Calculated properties

r²SCAN run on Ti₂La₂Na₂SiO₁₀ (space group No. 139), face: (0 0 1) finished: mean surface energy of the equilibrium morphology = 0.75 J/m², Wulff area ratio A_{hkl}/A_total for the dominant form = 52 %, flatness of the Wulff polyhedron = 2.07, elongation ratio of the Wulff shape = 1, sphericity (Wulff construction) = 0.81, 5 nm particle formation energy = -3.128 eV atom⁻¹
r2SCAN+D4 run on ordered Pa₂Se₀.₅S₀.₅ (space group No. 129) (remark: the magnetic order is undecided) finished: largest atom-resolved magnetic moment = 0.34 μ_B, μ_0M = 0.00 T, Fermi-level spin polarization magnitude = 0.00 %, min(E_non-FM) − E_FM = -1 meV per magnetic atom
r²SCAN run on ordered MnCoNiSn₀.₅Ge₀.₅ (space group No. 115) finished: magnetic moment per atom = 1.5 μB per atom
r²SCAN run on In₂Nb₃C₂ (space group No. 164) finished: shear modulus = 91 GPa, modulus of elasticity = 228 GPa